DFT results

optB88-vdW predicts that a 2D sheet of ordered Ta0.5Nb0.5S2 has a mean in-plane Young's modulus of the sheet of 98.74 N/m.